Calculated properties

Compound & Space group & Case & Method & Remark & Result \\
\hline
Hf2CuAl & Amm2 & - & DFT (r2SCAN) & - & density of states within about 0.2 eV of the Fermi energy 0.899 states/eV per atom; average band velocity magnitude at E$_F$ 3.164 10⁵ m/s; intraband plasma frequency ω$_p$ (isotropic average) 4.131 eV; orientation-averaged ρλ product 11.65 10⁻¹⁶ Ω m² \\
NiCu2 & C2/m & on the lattice of PtCu2 & r2SCAN+rVV10 & doubtful: the average over energy may be far from the value at the Fermi level itself, and can even change the other way & density of states within about 0.2 eV of the Fermi energy 0.860 states/eV per atom \\
NbSi$_4$GeC$_4$ & Cm & - & DFT (LDA) & - & density of states within about 0.2 eV of the Fermi energy 0.287 states/eV per atom \\
RuRhPtAl3 & Amm2 & +1.5% biaxial strain in the (001) plane & vdW-DF-cx & - & density of states within about 0.2 eV of the Fermi energy 0.232 states/eV per atom \\
PtCd$_5$ & Cmmm & - & mBEEF & - & density of states within about 0.2 eV of the Fermi energy 0.281 states/eV per atom \\
Ti$_2$S & P$\bar{3}$m1 & - & HSE12+SOC & - & density of states within about 0.2 eV of the Fermi energy 0.242 states/eV per atom \\
A15 Ta$_3$Sn & - & uniaxial strain ε = -0.5% along [111] & hybrid DFT (HSE06) & doubtful: the k-mesh, or the interpolation on it, may be too coarse & density of states within about 0.2 eV of the Fermi energy 0.822 states/eV per atom \\
TiAlSi & P3$_2$12 & - & rSCAN & - & density of states within about 0.2 eV of the Fermi energy 0.677 states/eV per atom \\
InAu2Sb & R-3m & +1.6% uniaxial strain along [1-100] & mBEEF & - & density of states within about 0.2 eV of the Fermi energy 0.429 states/eV per atom; average band velocity magnitude at E$_F$ 11.25 10⁵ m/s; strain energy 0.478 meV/atom; applied uniaxial stress (σ > 0 for tension) 0.486 GPa \\
CaGeO & P4/nmm & - & DFT (LDA) & - & density of states within about 0.2 eV of the Fermi energy 0.206 states/eV per atom \\
Ta$_5$C$_2$Ge$_2$Sn & R3m & - & r2SCAN+SOC & - & density of states within about 0.2 eV of the Fermi energy 0.618 states/eV per atom \\
Cu3In2 & P-3m1 & on the lattice of Ag3In2 & hybrid DFT (HSE06) & - & density of states within about 0.2 eV of the Fermi energy 0.258 states/eV per atom \\
TiPt & Cmcm & - & optB88-vdW & - & density of states within about 0.2 eV of the Fermi energy 0.900 states/eV per atom; average band velocity magnitude at E$_F$ 2.657 10⁵ m/s \\
V$_2$PtSi$_2$ & Immm & - & DFT (PBEsol) & - & density of states within about 0.2 eV of the Fermi energy 0.712 states/eV per atom; G$_{VRH}$ 69.30 GPa; Hill Young's modulus E$_H$ 186.9 GPa; VRH Poisson's ratio 0.348; polycrystalline longitudinal elastic wave velocity v$_l$ 5.870 km/s; v$_t$ (polycrystal) 2.833 km/s \\
Ra$_2$Fe$_4$AsP$_3$ & Amm2 & - & r2SCAN+rVV10 & - & density of states within about 0.2 eV of the Fermi energy 0.507 states/eV per atom \\
TiNbRu2 & P4/mmm & +2.4% shear strain between [100] and [001] & revTPSS & - & density of states within about 0.2 eV of the Fermi energy 0.977 states/eV per atom; average band velocity magnitude at E$_F$ 3.294 10⁵ m/s; strain energy 2.824 meV/atom; shear stress σ$_s$ 2.401 GPa \\